Simulation summary

CHGNet 0.3.0 (machine-learned potential) run on nickeline (nickel arsenide) (space group P63/mmc, No. 194), +1.5% biaxial strain in the (0001) plane finished: minimum optical phonon frequency ω_min at the Γ point (imaginary modes negative) = 45.23 cm-1
PET-MAD-S 1.6 (machine-learned potential) run on CuAl2SbSe2 (space group I-4m2, No. 119) finished: minimum optical phonon frequency ω_min at the Γ point (imaginary modes negative) = 62.79 cm-1
rVV10 run on C17H13F3O5S (space group P-1), at 2 GPa finished: minimum optical phonon frequency ω_min at the Γ point (imaginary modes negative) = 28.63 cm-1
PET-OMat-S (machine-learned potential) run on rubidium silver hydride (Rb3AgH4) (space group Imm2, No. 44) finished: minimum optical phonon frequency ω_min at the Γ point (imaginary modes negative) = -135.2 cm-1
GGA-PBEsol run on Li2ZnSiTe4 (space group I-4, No. 82) finished: minimum optical phonon frequency ω_min at the Γ point (imaginary modes negative) = 38.61 cm-1
r2SCAN+D3(BJ) run on C7H12Cl6N6O6 (space group C2, No. 5) finished: minimum optical phonon frequency ω_min at the Γ point (imaginary modes negative) = 43.83 cm-1
vdW-DF2 run on silver copper fluoride (Ag3CuF8) (space group R-3m, No. 166) finished: minimum optical phonon frequency ω_min at the Γ point (imaginary modes negative) = 37.02 cm-1
PET-MAD-S 1.6 (machine-learned potential) run on AuBe5-type LuCu5, on the lattice of UCu5 finished: minimum optical phonon frequency ω_min at the Γ point (imaginary modes negative) = 92.83 cm-1